[SevenNet-0 (machine-learned potential)] Mo4Ni3 in P6/mmm: G_VRH = 77.86 GPa, polycrystalline Young's modulus (Hill) = 212.2 GPa, elastic stiffness constant C11 = 350.6 GPa, elastic stiffness constant C12 = 199.6 GPa, elastic stiffness constant C13 = 179.3 GPa, elastic stiffness constant C33 = 533.3 GPa
[PET-OMat-S (machine-learned potential)] CaNiAgGe in P4/nmm: G_VRH = 14.55 GPa, polycrystalline Young's modulus (Hill) = 40.01 GPa, elastic stiffness constant C11 = 84.06 GPa, elastic stiffness constant C12 = 32.12 GPa, elastic stiffness constant C13 = 44.28 GPa, elastic stiffness constant C33 = 69.35 GPa
[PET-MAD-S 1.6 (machine-learned potential)] B1 CaTe: G_VRH = 26.51 GPa, polycrystalline Young's modulus (Hill) = 65.25 GPa, elastic stiffness constant C11 = 89.06 GPa, elastic stiffness constant C12 = 16.06 GPa, elastic stiffness constant C44 = 21.35 GPa, Poisson's ratio (Voigt–Reuss–Hill average) = 0.231
[EAM (force field)] Ti4Mo in P2_1/m (remark: doubtful: it relaxed to a cell whose proportions differ from the given one's by over 8%): G_VRH = 47.31 GPa, polycrystalline Young's modulus (Hill) = 126.4 GPa, Poisson's ratio (Voigt–Reuss–Hill average) = 0.336, longitudinal wave velocity of the polycrystalline aggregate = 5.891 km/s, S-wave velocity of the polycrystalline material = 2.927 km/s, elastic Debye temperature θ_D = 378.2 K [experiment: Ti0.8Mo0.2 (alloy, bcc (β), Im-3m): Debye temperature = 305 K (calorimetric, low-temperature specific heat)]
[MACE-MPA-0 (machine-learned potential)] V6BC3 in C2/m: G_VRH = 102.9 GPa, polycrystalline Young's modulus (Hill) = 275.9 GPa, largest normal-mode wavenumber at the simulation cell's Brillouin-zone center = 610.0 cm-1, mixing energy relative to V3C2 and V3B2 in the Cmcm structure = 32.70 meV/atom, Poisson's ratio (Voigt–Reuss–Hill average) = 0.340, longitudinal wave velocity of the polycrystalline aggregate = 8.507 km/s
[PET-OMat-S (machine-learned potential)] Cd6MgMnS4Se4 in P2/m: G_VRH = 32.07 GPa, polycrystalline Young's modulus (Hill) = 82.52 GPa, largest normal-mode wavenumber at the simulation cell's Brillouin-zone center = 243.7 cm-1, mixing energy relative to Cd3MnS2Se2 and Cd3MgS2Se2 in the R-3m structure = -1.699 meV/atom, Poisson's ratio (Voigt–Reuss–Hill average) = 0.287, longitudinal wave velocity of the polycrystalline aggregate = 4.300 km/s
[PET-OMAD-S (machine-learned potential)] Ni6ZnCdO14 in R3: G_VRH = 35.60 GPa, polycrystalline Young's modulus (Hill) = 95.52 GPa, largest normal-mode wavenumber at the simulation cell's Brillouin-zone center = 704.6 cm-1, mixing energy relative to Ni3ZnO7 and Ni3CdO7 in the R-3 structure = 11.56 meV/atom, Poisson's ratio (Voigt–Reuss–Hill average) = 0.342
[LDA] TiTcPtAl in F-43m: G_VRH = 119.9 GPa, polycrystalline Young's modulus (Hill) = 308.1 GPa, elastic stiffness constant C11 = 407.7 GPa, elastic stiffness constant C12 = 153.9 GPa, elastic stiffness constant C44 = 115.5 GPa
[SevenNet-0 (machine-learned potential)] MnFe2Co3Ni4 in Pmm2: G_VRH = 63.27 GPa, polycrystalline Young's modulus (Hill) = 170.4 GPa, largest normal-mode wavenumber at the simulation cell's Brillouin-zone center = 277.5 cm-1, mixing energy relative to MnFe5Ni4 and MnCo5Ni4 in the Pmmm structure = 2.079 meV/atom, Poisson's ratio (Voigt–Reuss–Hill average) = 0.347, longitudinal wave velocity of the polycrystalline aggregate = 5.501 km/s
[PET-OMat-S+D3(BJ) (machine-learned potential)] Mg3CdHgSeTe4 in P1: G_VRH = 12.36 GPa, polycrystalline Young's modulus (Hill) = 33.66 GPa, largest normal-mode wavenumber at the simulation cell's Brillouin-zone center = 284.4 cm-1, mixing energy relative to Cd4HgSeTe4 and Mg4HgSeTe4 in the I-4 structure = -0.092 meV/atom, Poisson's ratio (Voigt–Reuss–Hill average) = 0.362, longitudinal wave velocity of the polycrystalline aggregate = 3.369 km/s
[PET-OMat-S (machine-learned potential)] AgRh3Ni4Pt in Cm: G_VRH = 73.60 GPa, polycrystalline Young's modulus (Hill) = 194.4 GPa, largest normal-mode wavenumber at the simulation cell's Brillouin-zone center = 234.1 cm-1, mixing energy relative to AgRh3Pt5 and AgRh3Ni5 in the Fmm2 structure = -9.476 meV/atom, Poisson's ratio (Voigt–Reuss–Hill average) = 0.320, longitudinal wave velocity of the polycrystalline aggregate = 4.876 km/s
[r2SCAN] ordered InTe0.5S2.5 in P1: G_VRH = 8.64 GPa, polycrystalline Young's modulus (Hill) = 22.28 GPa, Poisson's ratio (Voigt–Reuss–Hill average) = 0.289, longitudinal wave velocity of the polycrystalline aggregate = 2.801 km/s, S-wave velocity of the polycrystalline material = 1.526 km/s, elastic Debye temperature θ_D = 165.1 K
[MACE-MPA-0 (machine-learned potential)] FeRu2Co5Ni2 in Cm: G_VRH = 98.26 GPa, polycrystalline Young's modulus (Hill) = 253.3 GPa, largest normal-mode wavenumber at the simulation cell's Brillouin-zone center = 243.2 cm-1, mixing energy relative to Fe3Co5Ni2 and Ru3Co5Ni2 in the Cm structure = 10.43 meV/atom, Poisson's ratio (Voigt–Reuss–Hill average) = 0.289, longitudinal wave velocity of the polycrystalline aggregate = 5.880 km/s
[PBEsol] ordered PbTe0.5Se0.5 in Pmmm: G_VRH = 27.99 GPa, polycrystalline Young's modulus (Hill) = 70.50 GPa, Poisson's ratio (Voigt–Reuss–Hill average) = 0.260, longitudinal wave velocity of the polycrystalline aggregate = 3.215 km/s, S-wave velocity of the polycrystalline material = 1.832 km/s, elastic Debye temperature θ_D = 193.2 K
[r²SCAN+D3(BJ)] GaS in C2/m: G_VRH = 25.25 GPa, polycrystalline Young's modulus (Hill) = 62.50 GPa
[MACE-MPA-0 (machine-learned potential)] Ni2AuIn2 in P4/mbm: G_VRH = 26.12 GPa, polycrystalline Young's modulus (Hill) = 71.66 GPa, elastic stiffness constant C11 = 131.1 GPa, elastic stiffness constant C12 = 90.27 GPa, elastic stiffness constant C13 = 83.01 GPa, elastic stiffness constant C33 = 91.95 GPa